At the DFT (r2SCAN) level, monoclinic Bi2 O12 Pd1 Se4 (P21/c, No. 14) shows a distance to the next valence band of 0.00 eV.